Simulation summary

Task: estimate the PBEsol on r2SCAN+rVV10 geometries result for a free-standing (110) film of 6 cation layers cut from rutile (P42/mnm) TiO2 (2×1 cell, bare, doped with 1 Zr for Ti per 38 Å² cell, dopants in the outermost cation layer) (remark: the same calculation in r2SCAN+rVV10 missed its lab check).
Answer: segregation energy from the film's middle (negative if favorable) 0.067 eV per Zr